- CH3 adsorbed on Ir(211) precovered with 9.1 CO per nm², 1.09 nm² cell: r2SCAN+rVV10//rev-vdW-DF2 (remark: the same calculation in rev-vdW-DF2 missed its lab check on clean surfaces) surface binding energy of the adsorbate, Eb (negative if bound) -1.82 eV, adsorption energy penalty vs. the clean surface (positive = weaker binding) 0.91 eV
- SiH(NMe2)3 adsorbed on fluorinated bixbyite Y2O3(111), with 3.1 bridging F per nm², adsorbed as the whole molecule, 0.52 per square nanometre: HSE06-D3//r2SCAN+rVV10 (remark: not checked against measurements) adsorption energy, negative when adsorption is favourable -1.62 eV
- AlH3(N(CH3)3) on Mo(110) with an Al precoverage of 14.3 nm⁻², lateral cell area: 1.12 nm²: rev-vdW-DF2 (remark: this method missed its lab check on clean surfaces) surface binding energy of the adsorbate, Eb (negative if bound) -1.70 eV
- OH on the clean W-terminated WC(0001) surface, adsorbed as the whole molecule, 1.14 per square nanometre: vdW-DF2 (remark: the same calculation in r2SCAN+rVV10 missed its lab check; at best metastable, as a reacted form is lower in r2SCAN+rVV10) adsorption energy, negative when adsorption is favourable -4.32 eV
- atomic N on bare a-HfO2, areal density of adsorbates: 0.84 nm⁻²: r2SCAN+rVV10 (remark: not checked against measurements; one small patch, and a learned potential made the glass; a bond of the surface opens) adsorption energy, negative when adsorption is favourable -2.00 eV, adsorption energy using one-half the total energy of free N2 as the zero 2.79 eV
- CH4 adsorbed on Ge(110), with one H on each top Ge atom, coverage 0.74 per nm², intact: ωB97M-V//r2SCAN+rVV10 (remark: not checked against measurements) adsorption energy, negative when adsorption is favourable -0.12 eV
- Al(N(CH3)2)2[CH3C(NCH3)2] surface species on the Al/Ru-terminated (110) facet of RuAl, Me-amd: N,N'-dimethylacetamidinate: RPBE//rev-vdW-DF2 (remark: the same calculation in rev-vdW-DF2 missed its lab check) surface binding energy of the adsorbate, Eb (negative if bound) 0.11 eV, formation energy relative to Al(s), CH4(g), NH3(g) and H2(g) 8.83 eV
- O3 adsorbed on fluorinated α-Al2O3(1-102), with 8.2 terminal F and 8.2 bridging F per nm², coverage 0.82 per nm², intact: HSE06-D3//r2SCAN+rVV10 (remark: not checked against measurements; the surface is metastable, as it has a lower form; a bond of the surface opens) adsorption energy, negative when adsorption is favourable -0.72 eV